Simulation summary

Compound & System & Method & Remark & E_seg at the most favorable segregation site, relative to a substitutional site in bulk Mo (negative if bound) [eV] \\
\hline
Re at the Σ9 (114)[1-10] symmetric tilt grain boundary in bcc Mo & one solute atom per 0.84 nm² & RPBE & the same calculation in r2SCAN missed its lab check & -0.53 \\